RPBE//r²SCAN+rVV10 predicts that the reaction O-H* + Si2Cl6 → O-Si(SiCl3)Cl2* + HCl (first ligand exchange; SiCl3 = trichlorosilyl) on hydroxylated hexagonal-phase La₂O₃ (0001) (OH coverage = 10.0 nm⁻²) (1.20 nm² slab cell) (remark: r2SCAN+rVV10 missed its lab check on barriers; a higher saddle may lie on the way; a lower path may exist; the path ends above the lowest product, and the step's own rise may be far lower; the products lie above the transition state; the saddle covers only part of the step; the saddle may be that of another motion) has an overall energy barrier including desorption (largest rise from any state to a later one) of 1.03 eV. HSE06-D3(BJ)//r²SCAN+rVV10 predicts that the reaction O-H* + Fe(iPr-amd)2 → O-Fe(iPr-amd)* + HiPr-amd (first ligand exchange; iPr-amd = N,N'-diisopropylacetamidinato) on hydroxylated (0001) surface of α-Al₂O₃ with a bridging OH density of 15.3 nm⁻² (1.37 nm² slab cell) (remark: r2SCAN+rVV10 missed its lab check on barriers) has an overall energy barrier including desorption (largest rise from any state to a later one) of 0.97 eV. RPBE//r²SCAN+rVV10 predicts that the reaction O-InMe2* + H2O2 → O-InMe(OMe)* + H2O (oxidant's insertion; following O-H* + InMe3 → O-InMe2* + CH4; the grafted In is bonded to one O and one OH of the surface) on α-cristobalite SiO2(101) with 4.9 single silanols per nm² (1.63 nm² cell) (remark: not checked against measurements; a higher saddle may lie on the way; other bonds change too; the path ends above the lowest product, and the step's own rise may be far lower) has an overall energy barrier including desorption (largest rise from any state to a subsequent one) of 0.97 eV. RPBE on rescaled rev-vdW-DF2 geometries gives outward diffusion of C at the Al/Ru-terminated RuAl(110) surface (1.3 C atoms/nm², from its most stable site 2.15 to 4.3 Å deep to that up to 2.15 Å deep) (remark: not checked against measurements) an overall activation energy (no ZPE) of 1.29 eV. ωB97M-V//r²SCAN+rVV10 predicts that the reaction OH* + AcOH → OAc* + H2O (surface group's replacement) on hydroxylated wurtzite ZnO(0001) with 5.6 bridging OH/nm² (1.08 nm² slab cell) (remark: not checked against measurements; no saddle was found; the polar slab has an unscreened field; the product isn't quite the equation's) has an overall energy barrier including desorption (largest rise from any state to a later one) of 1.10 eV. RPBE on rescaled rev-vdW-DF2 geometries predicts that outward diffusion of O at the Ru(10-11) surface (the most weakly bound atom of an adsorbed layer of 4.5 O atoms/nm² (3 per cell), with the others left on the surface, from its most stable site up to 2.15 Å deep to that on the surface) (remark: not checked against measurements) has an overall activation energy (no ZPE) of 0.29 eV. HSE06-D3(BJ)//r²SCAN+rVV10 gives the ligand transfer F* + In(CH3)3 → CH3* + InF(CH3)2, which hands CH3 to a top Hf atom (originally bonded to 5 F and 3 O) on fluorinated (-111)-oriented slab of monoclinic HfO₂ with 18.3 × 10¹⁴ fluorine atoms per cm² (lateral cell area of 1.31 nm²) (remark: r2SCAN+rVV10 missed its lab check on barriers; a barrierless path may exist; a lower path may exist; a more strongly bound state lies off this path; the starting site has a lower form; the surface is metastable, as it has a lower form) an overall barrier including desorption (largest rise from any state to a later one) of 2.18 eV. r²SCAN+rVV10 on rescaled rev-vdW-DF2 geometries predicts that inward diffusion of H at the ferromagnetic Ni(111) surface (the most weakly bound atom of an adsorbed layer of 10.5 H atoms/nm² (5 per cell), with the others left on the surface, from its most stable site up to 2.15 Å deep to that 2.15 to 4.3 Å deep) (remark: not checked against measurements) has an overall activation energy (no ZPE) of 0.53 eV.